First-principles data

Within r²SCAN, Cr3Si-type Nb3Si is found to have a maximum phonon frequency of 285 cm⁻¹, an average phonon wavenumber of 175 cm⁻¹, a Debye temperature from the mean lattice vibrational frequency of 335 K, a largest gap in the phonon spectrum of 37 cm⁻¹, a ZPE of 32.5 meV/atom and a cv at 298 K of 0.305 J/(g K). In the lab, it shows a Debye temperature of 310 K (A15).

Within r²SCAN, HfFe2Si2 (Pbcm) is found to have a hafnium phonon band centre of 126 cm⁻¹, an iron phonon band centre of 220 cm⁻¹ and a silicon phonon band centre of 331 cm⁻¹.